DFT results

- K₄Au₂PBi (space group Amm2), +1% uniaxial deformation along [100]: HSE06 mean atomic volume 33.0 A^3/atom
- NaBi2TaO6 (space group R3), R3 order with 100% unlike pairs: PBEsol mean atomic volume 14.2 A^3/atom
- Ni₄PdCo₃ (space group C2/m), (100) in-plane biaxial strain of -2%: EAM (force field) mean atomic volume 11.4 A^3/atom
- In₇Li (space group Fm3̄m): PBEsol mean atomic volume 24.2 A^3/atom